According to rev-vdW-DF2, CHCNH2 adsorbed on Al/Cu-terminated η2-CuAl (001) (b < c < a axis convention) has a shortest bond from adsorbate C to surface Al of 2.08 Å, a C-H bond length within the adsorbate of 1.11 Å, a C-C bond length within the adsorbate of 1.42 Å, a C-N bond length within the adsorbate of 1.34 Å and a N-H bond length within the adsorbate of 1.02 Å.